Calculated properties

Compound, Space group, Case, Functional, Calculated largest Eg near the Fermi energy [eV], Calculated energy gap between occupied and unoccupied states [eV]
N3ScY2, No. 71, "substitutional Se impurity at the N site (SeN) (site 2 of 2), 16.7% Se doping", r2SCAN, 0.727, 0.000